{"compound": "Ti4CN", "space_group": "P2/m", "method": "r2SCAN meta-GGA", "shortest Ti–N distance [Å]": 2.09, "shortest Ti–C distance [Å]": 2.10}
{"compound": "Bi2CuPaS6", "space_group": "R3", "method": "r2SCAN+rVV10", "shortest Cu–S distance [Å]": 2.23, "shortest Pa–S distance [Å]": 2.61, "shortest Bi–S distance [Å]": 2.76}
{"compound": "Na6CdO4", "space_group": "P4_2/nmc", "method": "r2SCAN meta-GGA", "shortest Cd–O distance [Å]": 2.24, "shortest Na–O distance [Å]": 2.25}
{"compound": "MgTi5", "space_group": "P-6m2", "method": "r2SCAN meta-GGA", "nearest-neighbour spacing d(Ti–Ti) [Å]": 2.80, "nearest-neighbour spacing d(Mg–Mg) [Å]": 2.96}
{"compound": "Mg4Pd5Bi", "space_group": "P4/mmm", "method": "r2SCAN meta-GGA", "shortest Mg–Pd distance [Å]": 2.71, "shortest Pd–Bi distance [Å]": 3.04}
{"compound": "SbKrF7", "space_group": "P2_1/c", "method": "r2SCAN+rVV10", "shortest Kr–F distance [Å]": 1.80, "shortest Sb–F distance [Å]": 1.87}
{"compound": "Pb2PdF6", "space_group": "Cmce", "method": "r2SCAN meta-GGA", "shortest Pd–F distance [Å]": 1.98, "shortest Pb–F distance [Å]": 2.52}
{"compound": "SrMg9Pt2", "space_group": "I4_1/amd", "method": "r2SCAN meta-GGA", "shortest Mg–Pt distance [Å]": 2.79, "nearest-neighbour spacing d(Mg–Mg) [Å]": 2.88, "shortest Sr–Mg distance [Å]": 3.69}
{"compound": "Mn6Sn2CN", "space_group": "P4/mmm", "method": "r2SCAN meta-GGA", "shortest Mn–C distance [Å]": 2.00, "shortest Mn–N distance [Å]": 2.01, "shortest Mn–Sn distance [Å]": 2.87}
{"compound": "NaY2OsO6", "space_group": "P2_1/c", "method": "r2SCAN meta-GGA", "shortest Os–O distance [Å]": 1.95, "shortest Na–O distance [Å]": 2.22, "shortest Y–O distance [Å]": 2.23}
{"compound": "RbSrSbS4", "space_group": "P2_1/m", "method": "r2SCAN+rVV10", "shortest Sb–S distance [Å]": 2.32, "shortest Sr–S distance [Å]": 3.04, "shortest Rb–S distance [Å]": 3.32}
{"compound": "C24H22N4O8S2", "space_group": "P-1", "method": "r2SCAN+rVV10", "shortest H–O distance [Å]": 0.97, "shortest H–N distance [Å]": 1.05, "shortest C–H distance [Å]": 1.08, "shortest C–O distance [Å]": 1.25, "shortest C–N distance [Å]": 1.34, "nearest-neighbour spacing d(C–C) [Å]": 1.37}
{"compound": "filled skutterudite Co4InSb12", "method": "r2SCAN meta-GGA", "shortest Co–Sb distance [Å]": 2.55, "shortest In–Sb distance [Å]": 3.38}
{"compound": "FeRuIr4", "space_group": "Pmmm", "method": "r2SCAN meta-GGA", "nearest-neighbour spacing d(Ir–Ir) [Å]": 2.64, "shortest Fe–Ir distance [Å]": 2.68, "shortest Ru–Ir distance [Å]": 2.69}
{"compound": "Ba2CeSnO6", "space_group": "Fm-3m", "method": "r2SCAN meta-GGA", "shortest Sn–O distance [Å]": 2.07, "shortest Ce–O distance [Å]": 2.22, "shortest Ba–O distance [Å]": 3.03}
{"compound": "VFe2Al5", "space_group": "I4/mmm", "method": "r2SCAN meta-GGA", "shortest Fe–Al distance [Å]": 2.60, "shortest V–Al distance [Å]": 2.66}